Calculated properties

Q: What does MS-PBEl give for orthorhombic Ga3In3PSb5 (#25)?
A: The reflectance (589 nm) is 75.80 %, the 589 nm refractive index is 2.873, the k (589 nm) is 5.699 and the k (193 nm) is 2.300.

Task: estimate the DFT (PBEsol) result for tetragonal NbW7 (#123) (at 4 GPa).
Answer: volume 15.7 Å³ per atom

Q: What does WC give for orthorhombic VS (vanadium monosulfide) (#62) (-2.4% biaxial strain in the (010) plane)?
A: The calculated VBM–CBM gap is 0.00 eV.

Q: What does MACE-MPA-0 (machine-learned potential) give for AlTe (Fm-3m) (on the lattice of InTe)?
A: The modulus of rigidity (Hill average) is 16.12 GPa, the Young's modulus (Voigt–Reuss–Hill average) is 39.59 GPa, the elastic modulus C11 is 44.56 GPa, the elastic modulus C12 is 14.13 GPa, the elastic modulus C44 is 16.75 GPa and the Poisson's ratio (Hill) is 0.228.

Q: What does DFT (r2SCAN) give for hexagonal AgCs2CuTe2 (#187) (remark: without LO-TO splitting)?
A: The maximum zone-center phonon frequency (no LO-TO splitting) is 159 cm⁻¹.

Task: estimate the DFT (PBEsol) result for tetragonal Co2Fe3Mn3Ni2 (#99) (-0.75% biaxial strain in the (001) plane) (remark: doubtful).
Answer: net magnetization 0.76 Bohr magnetons per atom

Q: What does PBEsol+D3 give for monoclinic IMgS2Sb (#12)?
A: The calculated lowest direct bandgap is 1.189 eV.

Q: What does hybrid DFT (HSE06) give for TaCo2 (Fd-3m) (no spin)?
A: The calculated VBM–CBM gap is 0.00 eV.